First-principles data

formula & space group & case & theory & result \\
\hline
monoclinic CoFe₃ & P2/m & - & PBEsol+SOC & density of states within about 0.2 eV of the Fermi level 0.688 states/eV per atom; largest spin moment on one atom 2.460 μB; largest orbital moment on one atom, in size 0.078 μB \\
monoclinic BaGeAs₂O₈ & C2/m & (001) in-plane biaxial strain of +0.8% & HSE06 hybrid DFT & calculated band gap 4.89 eV \\
hexagonal Mo₂NbSe₄Te₂ & P6̄m2 & uniaxial strain ε = +1.6% along [112̄0] & HSE06+D3(BJ) & largest spin moment on one atom 0.354 μB \\
Hf4Ga2GeC & P-3m1 & - & r2SCAN meta-GGA & formation energy -0.56 eV/atom \\